First-principles data

[PBE0-D3(BJ)/SMD//B3LYP-D4] reaction of HCl with Ga(OH)2(H2O)–AsH2 (model compound for GaAs) that cleaves the Ga–As linkage in aqueous solution, 3 further explicit waters, etchant at 1 mol/L, its parts already together, a path on which the metal first binds the new group (remark: this method missed its lab check; the change with temperature is unreliable; the metal has fewer neighbors than in many solids, so may react far more easily than its film; the metal may hold too few waters; ωB97M-V's barriers on metals are below measured ones): log10 of the Eyring rate per bond in s⁻¹ (80 °C, 1 mol/L of preassociated etchant) = 2.0
[DLPNO-CCSD(T)/CBS//B3LYP-D4 plus ωB97M-V/SMD solvation] breaking of the silicon-silicon bond in Si(SiH3)F2-SiH3 (a molecular model of silicon) by the F⁻ ion in water, 4 further explicit waters, etchant at 1 mol/L, associative path (remark: this method missed its lab check; the change with temperature is unreliable): log10 of the Eyring rate per bond in s⁻¹ (80 °C, 1 mol/L of etchant) = 2.3
[PBE0-D3(BJ)/SMD//B3LYP-D4] Si-Si bond cleavage by aqueous OH⁻ at SiH2-SiH2 in the SiH2(SiH2)4 ring cluster model of amorphous silicon, 3 further explicit waters, etchant at 1 mol/L, associative path (remark: this method missed its lab check; the change with temperature is unreliable): log10 of the Eyring rate per bond in s⁻¹ (80 °C, 1 mol/L of etchant) = 3.2
[ωB97M-V/C-PCM//B3LYP-D4] Ge–Si bond cleavage in GeH2(SiH3)-SiH3 (a cluster model of SiGe) by F⁻ in aqueous solution, 1 further explicit water, etchant at 1 mol/L, direct path with no adduct (remark: this method missed its lab check; the change with temperature is unreliable; with so few waters the barrier may be far off; ωB97M-V's barriers for Ge and SiGe are far above those from measured etch rates): log10 of the Eyring rate per bond in s⁻¹ (80 °C, 1 mol/L of etchant) = -7.3
[PBE0-D3(BJ)/SMD//B3LYP-D4] W-O bond-breaking step in wet etching of WO3 (modeled by the WO2(OH)-OWO2OH cluster) by liquid water, 4 further explicit waters, in pure water, hydrolysis (remark: this method missed its lab check; the change with temperature is unreliable; the metal has fewer neighbors than in many solids, so may react far more easily than its film; the metal may hold too few waters; ωB97M-V's barriers on metals are below measured ones; forms with a further bridge, which can be much lower, were left out): log10 of the Eyring rate per bond in s⁻¹ (80 °C, in pure water) = 6.5, log10 of the Eyring rate per bond in s⁻¹ (160 °C, in pure water) = 7.6
[r²SCAN-D4/SMD//B3LYP-D4] the aqueous cleavage of the Sc-O bond of ScCl2(H2O)-OSc(OH)2(H2O) (a cluster model of Sc2O3) by acid hydrolysis with H3O⁺, 3 further explicit waters, etchant at 1 mol/L, hydrolysis (remark: this method missed its lab check; the change with temperature is unreliable; the metal has fewer neighbors than in many solids, so may react far more easily than its film; the metal may hold too few waters; ωB97M-V's barriers on metals are below measured ones; forms with a further bridge, which can be much lower, were left out): log10 of the Eyring rate per bond in s⁻¹ (80 °C, 1 mol/L of etchant) = 5.3, log10 of the Eyring rate per bond in s⁻¹ (160 °C, 1 mol/L of etchant) = 6.5
[LC-ωPBE-D3(BJ)/SMD//B3LYP-D4] the aqueous oxidation of the Si-Si bond of SiF3-SiH2OH (a cluster model of silicon) by HO2⁻, 3 further explicit waters, etchant at 1 mol/L, multistep oxidation (remark: this method missed its lab check; the change with temperature is unreliable): log10 of the Eyring rate per bond in s⁻¹ (80 °C, 1 mol/L of etchant) = 3.4
[PBE0-D3(BJ)/SMD//B3LYP-D4] Si–N bond cleavage in SiF3-N(CH3)SiH3 (a cluster model of SiCN) by F⁻ in aqueous solution, 3 further explicit waters, etchant at 1 mol/L, associative path (remark: this method missed its lab check; the change with temperature is unreliable; ωB97M-V's Si-N barriers are far below those from measured etch rates): log10 of the Eyring rate per bond in s⁻¹ (80 °C, 1 mol/L of etchant) = 5.7
[ωB97M-V/C-PCM//B3LYP-D4] the aqueous oxidation of the Si-Si bond of SiF3-Si(GeH3)3 (a cluster model of SiGe) by HO2⁻, 3 further explicit waters, etchant at 1 mol/L, multistep oxidation (remark: this method missed its lab check; the change with temperature is unreliable; another path, with a much lower barrier, may be taken instead): log10 of the Eyring rate per bond in s⁻¹ (80 °C, 1 mol/L of etchant) = 7.0
[PBE0-D3(BJ)/SMD//B3LYP-D4] H2O2-mediated Sn–O bond scission in the SnO2 model cluster SnF3-OSn(OH)3 in water without cleavage of the etchant's O–O bond, 3 further explicit waters, etchant at 1 mol/L, a path on which the metal first binds the new group (remark: this method missed its lab check; the change with temperature is unreliable; the metal has fewer neighbors than in many solids, so may react far more easily than its film; the metal may hold too few waters; ωB97M-V's barriers on metals are below measured ones; forms with a further bridge, which can be much lower, were left out): log10 of the Eyring rate per bond in s⁻¹ (80 °C, 1 mol/L of etchant) = 4.7
[LC-ωPBE-D3(BJ)/SMD//B3LYP-D4] aqueous cleavage of the Si-O bond of Si(OH)2-O in the ring Si(OH)2O(SiH2O)4 (a cluster model of SiO2) by two HF, 3 further explicit waters, etchant at 1 mol/L, its parts already together, associative path (remark: this method missed its lab check; the change with temperature is unreliable): log10 of the Eyring rate per bond in s⁻¹ (80 °C, 1 mol/L of preassociated etchant) = 3.3
[ωB97M-V/C-PCM//B3LYP-D4] the aqueous cleavage of the Sn-O bond of Sn(OH)3-OZn(OH)(H2O)2 (a cluster model of an oxide of In, Ga, Zn or Sn, such as IGZO or ITO) by H3PO4, 3 further explicit waters, etchant at 1 mol/L, a path on which the metal first binds the new group (remark: this method missed its lab check; the change with temperature is unreliable; the metal has fewer neighbors than in many solids, so may react far more easily than its film; the metal may hold too few waters; ωB97M-V's barriers on metals are below measured ones; forms with a further bridge, which can be much lower, were left out): log10 of the Eyring rate per bond in s⁻¹ (80 °C, 1 mol/L of etchant) = 5.8, log10 of the Eyring rate per bond in s⁻¹ (160 °C, 1 mol/L of etchant) = 7.1
[ωB97M-V/C-PCM//B3LYP-D4] aqueous cleavage of the Si-O bond of Si(OH)3-OAs(OH)2 (a cluster model of arsenic-doped oxide) by F⁻ with NH4⁺, 3 further explicit waters, etchant at 1 mol/L, its parts already together, associative path (remark: this method missed its lab check; the change with temperature is unreliable): log10 of the Eyring rate per bond in s⁻¹ (80 °C, 1 mol/L of preassociated etchant) = 5.6
[PBE0-D3(BJ)/SMD//B3LYP-D4] Si–O bond cleavage in SiF3-OSiH3 (a cluster model of SiO2) by F⁻ in aqueous solution, 3 further explicit waters, etchant at 1 mol/L, associative path (remark: this method missed its lab check; the change with temperature is unreliable): log10 of the Eyring rate per bond in s⁻¹ (80 °C, 1 mol/L of etchant) = 6.8
[LC-ωPBE-D3(BJ)/SMD//B3LYP-D4] the aqueous cleavage of the Si-N bond of Si(CH2SiH3)(OH)2-NHSiH3 (a cluster model of SiCN) by H2F3⁻, 3 further explicit waters, etchant at 1 mol/L, associative path (remark: this method missed its lab check; the change with temperature is unreliable; ωB97M-V's Si-N barriers are far below those from measured etch rates): log10 of the Eyring rate per bond in s⁻¹ (80 °C, 1 mol/L of etchant) = 2.0
[LC-ωPBE-D3(BJ)/SMD//B3LYP-D4] the aqueous cleavage of the Si-N bond of Si(NH2)F2-NHSiH3 (a cluster model of silicon nitride) by H2F3⁻, 3 further explicit waters, etchant at 1 mol/L, associative path (remark: this method missed its lab check; the change with temperature is unreliable; another path, with a much lower barrier, may be taken instead; ωB97M-V's Si-N barriers are far below those from measured etch rates): log10 of the Eyring rate per bond in s⁻¹ (80 °C, 1 mol/L of etchant) = 5.2